Simulation summary

Compound  Space group  Case  Theory  Result
orthorhombic YAlO3  Imma, #74  Zr substitutional on Y, sublattice concentration 1/8  r²SCAN  theoretical maximum gap around the Fermi energy 4.172 eV; theoretical HOMO-LUMO gap 0.664 eV
CuBS2  I-42d  Be substituting for B, 1 in 8  SevenNet-l3i5 (machine-learned potential)  substitution energy E_sub -1.26 eV
monoclinic Co3Ni2Si10 (100)  C2/m, #12  10.9 Å thick  LDA  theoretical energy gap 0.00 eV
monoclinic LuZrAu4  C2/m, #12  -  GGA-PBE  DOS at the Fermi level 0.246 states/eV per atom